Computed values

We ran MACE-MPA-0 (machine-learned potential) on InAl₃O₆ (indium aluminum oxide) (space group R-3) and found that its bulk modulus K is 206 GPa.